First-principles data

At the r²SCAN level, Y₂RuO₆ in P2/c, no. 13 shows a magnetic moment of 0.0 μB per atom.

At the r²SCAN+rVV10 level, In₂GeTe₄ in P2₁, no. 4 shows a magnetic moment of 0.0 μB per atom.